Simulation summary

CHCHCHC* dissociation into CHCHC* + CH* on the silicon-terminated (210) surface of HfSi (b < c < a setting)
functional: rev-vdW-DF2
remark: not checked against measurements
reaction energy (each species adsorbed separately): 0.25 eV